When CdInSbTe (R3m) is calculated with an optimally tuned hybrid (PBE-based, with a spin-orbit correction), the theoretical difference between the minimum direct gap and the fundamental gap with the optimally tuned hybrid functional is 0.00 eV.
We ran an optimally tuned hybrid (PBE-based, with a spin-orbit correction) on Rb3ReN3 (P2_1/c, no. 14) and found that its theoretical difference between the minimum direct gap and the fundamental gap with the optimally tuned hybrid functional is 0.07 eV.